HSE06+D3(BJ) gives a neutral Hf-on-Zr antisite defect (HfZr) in HfZr3Se8 (R-3m) (24-site supercell) a calculated widest gap near the Fermi level of 0.917 eV and a calculated gap between filled and empty levels of 0.917 eV.
In the lab, undoped BaZrO3 (cubic perovskite, Pm-3m) shows a band gap of 5.3 eV. DFT-PBEsol gives P replacing O (PO) in cubic barium zirconium oxide (on 1 of 24 sublattice sites) a calculated widest gap near the Fermi level of 1.373 eV and a calculated gap between filled and empty levels of 0.176 eV.
DFT-HSE06 gives a neutral H vacancy (VH) in Mg2RuH6 (Fm-3m) (72-site supercell) (remark: doubtful) a calculated widest gap near the Fermi level of 1.374 eV.
r2SCAN+D3(BJ) gives a neutral Br self-interstitial (Br_i) in TaCl3Br (Immm) (30-site supercell) a calculated widest gap near the Fermi level of 0.819 eV and a calculated gap between filled and empty levels of 0.819 eV.